Simulation summary

In2Se3-oct/GaS vdW heterojunction by r2SCAN+rVV10 => binding energy 12.1 meV/Å², spacing 3.65 Å, interface dipole 0.0933 eV
PtSSe/Mo0.5W0.5Te2 vdW heterojunction by r2SCAN+rVV10 => binding energy 15.8 meV/Å², spacing 3.68 Å, interface dipole 0.0612 eV
ZrS2 on WSe2 by r2SCAN+rVV10 => binding energy 15.7 meV/Å², spacing 3.37 Å, interface dipole 0.125 eV
MoSSe/Mo0.25W0.75Se2 vdW heterojunction by r2SCAN+rVV10 => binding energy 17.5 meV/Å², spacing 3.53 Å, interface dipole -0.00676 eV
SnS2/SnSe2 vdW heterojunction by r2SCAN+rVV10 => binding energy 12.2 meV/Å², spacing 3.47 Å, interface dipole 0.000479 eV
BiTeCl on PtSe2 by r2SCAN+rVV10 => binding energy 11.0 meV/Å², spacing 3.37 Å, interface dipole 0.00921 eV
MoSeS on WTe2 by r2SCAN+rVV10 => binding energy 17.6 meV/Å², spacing 3.64 Å, interface dipole 0.140 eV
MoS2 on PtTe2 by r2SCAN+rVV10 => binding energy 16.0 meV/Å², spacing 3.57 Å, interface dipole 0.0937 eV
GaSe/GeH vdW heterojunction by r2SCAN+rVV10 => binding energy 8.19 meV/Å², spacing 2.77 Å, interface dipole -0.0178 eV
SnS2/WSi2N4 vdW heterojunction by r2SCAN+rVV10 => binding energy 16.2 meV/Å², spacing 3.34 Å, interface dipole 0.100 eV
ZrS2 on PtS2 by r2SCAN+rVV10 => binding energy 14.2 meV/Å², spacing 3.29 Å, interface dipole 0.0418 eV
TiNBr on HfSeS by r2SCAN+rVV10 => binding energy 11.8 meV/Å², spacing 3.39 Å, interface dipole -0.0524 eV
ZrSSe on Mo0.25W0.75Se2 by r2SCAN+rVV10 => binding energy 15.7 meV/Å², spacing 3.51 Å, interface dipole 0.103 eV
PtTeS on Mo0.25W0.75S2 by r2SCAN+rVV10 => binding energy 16.6 meV/Å², spacing 3.31 Å, interface dipole 0.136 eV
HfS3/MoO3 vdW heterojunction by r2SCAN+rVV10 (remark: unreliable, as it has next to no gap) => binding energy 10.7 meV/Å², spacing 2.98 Å, interface dipole -0.594 eV
MoSe2/PtTeS vdW heterojunction by r2SCAN+rVV10 => binding energy 16.8 meV/Å², spacing 3.37 Å, interface dipole -0.256 eV
BiTeBr/SnS2 vdW heterojunction by r2SCAN+rVV10 => binding energy 10.5 meV/Å², spacing 3.39 Å, interface dipole -0.0200 eV
MoO3 on SiH by r2SCAN+rVV10 (remark: unreliable, as it has next to no gap) => binding energy 10.0 meV/Å², spacing 2.35 Å, interface dipole 1.63 eV
MoS2 on PtSe2 by r2SCAN+rVV10 => binding energy 16.0 meV/Å², spacing 3.40 Å, interface dipole 0.0261 eV
In2Se3-oct/MoSi2N4 vdW heterojunction by r2SCAN+rVV10 => binding energy 16.4 meV/Å², spacing 3.37 Å, interface dipole 0.303 eV
MoTeSe on WS2 by r2SCAN+rVV10 => binding energy 17.6 meV/Å², spacing 3.46 Å, interface dipole 0.0149 eV
WSe2/PtSe2 vdW heterojunction by r2SCAN+rVV10 => binding energy 16.1 meV/Å², spacing 3.54 Å, interface dipole -0.104 eV
TeO2 on HfNCl by r2SCAN+rVV10 => binding energy 13.8 meV/Å², spacing 3.03 Å, interface dipole 0.0447 eV
BiTeI on WSeS by r2SCAN+rVV10 => binding energy 13.5 meV/Å², spacing 3.52 Å, interface dipole -0.0291 eV
BiTeBr/WSi2N4 vdW heterojunction by r2SCAN+rVV10 => binding energy 14.0 meV/Å², spacing 3.36 Å, interface dipole 0.0736 eV
HfS2/ZrSe2 vdW heterojunction by r2SCAN+rVV10 => binding energy 13.7 meV/Å², spacing 3.36 Å, interface dipole -0.00119 eV